DFT results

Au4Si in #20 / r²SCAN / reflectivity at 450 nm: 55 % / reflectivity at 550 nm: 65 % / reflectivity at 633 nm: 66 % / reflectivity at 650 nm: 66 %
Ti3CoIr2 in #123 / r²SCAN / reflectivity at 450 nm: 52 % / reflectivity at 550 nm: 52 % / reflectivity at 633 nm: 53 % / reflectivity at 650 nm: 53 %
BaSn2 in #141 / r²SCAN / reflectivity at 450 nm: 41 % / reflectivity at 550 nm: 39 % / reflectivity at 633 nm: 39 % / reflectivity at 650 nm: 42 %
PtCuZn in #156 / r²SCAN / reflectivity at 450 nm: 55 % / reflectivity at 550 nm: 61 % / reflectivity at 633 nm: 61 % / reflectivity at 650 nm: 61 %
La2Ni5Cu5 in #47 / r²SCAN / reflectivity at 450 nm: 55 % / reflectivity at 550 nm: 58 % / reflectivity at 633 nm: 62 % / reflectivity at 650 nm: 63 %
Ba3Sr2Mg2Au4 in #164 / r2SCAN+rVV10 / reflectivity at 450 nm: 66 % / reflectivity at 550 nm: 66 % / reflectivity at 633 nm: 69 % / reflectivity at 650 nm: 70 %
Pd3PtCu3 in R-3 / r²SCAN / reflectivity at 450 nm: 58 % / reflectivity at 550 nm: 64 % / reflectivity at 633 nm: 67 % / reflectivity at 650 nm: 68 %
Nb2Ni9Ga in #123 / r²SCAN / reflectivity at 450 nm: 62 % / reflectivity at 550 nm: 62 % / reflectivity at 633 nm: 63 % / reflectivity at 650 nm: 63 %